rev-vdW-DF2//r2SCAN+rVV10 run on clean (0001) facet of Ru, HfCl4 adsorbed on a full inhibitor layer of trimethylamine (bound by NMe3 → C3H8N* + ½ H2; 3.2 per nm²), less one molecule per cell,, 1.57 nm² cell (remark: not checked against measurements) finished: molecular E_ads, negative for exothermic adsorption = -1.97 eV
rev-vdW-DF2//r2SCAN+rVV10 run on a-HfO2 with a surface OH coverage of 6.7 per nm², MoO2Cl2 adsorbed on a full inhibitor layer of (dimethylamino)trimethylsilane (bound by SiMe3(NMe2) + H* → SiC3H9* + C2H7N; 2.5 per nm²), less one molecule per cell,, 1.19 nm² cell (remark: not checked against measurements; one patch of a glass that a learned potential made) finished: molecular E_ads, negative for exothermic adsorption = -1.21 eV
ωB97M-V//r2SCAN+rVV10 run on hydroxylated monoclinic ZrO2(-111), with 4.5 bridging OH per nm², bis(acetylacetonato)dioxomolybdenum adsorbed, 1.33 nm² cell (remark: not checked against measurements; includes a rearrangement of the surface) finished: molecular E_ads, negative for exothermic adsorption = -2.06 eV
optB88-vdW//r2SCAN+rVV10 run on clean (110) facet of Mo, tricarbonyl(trimethylenemethane)ruthenium adsorbed on a full inhibitor layer of 3-hexyne (bound by hexyne → C6H9* + ½ H2; 3.3 per nm²), less one molecule per cell,, 1.54 nm² cell (remark: not checked against measurements) finished: molecular E_ads, negative for exothermic adsorption = -1.24 eV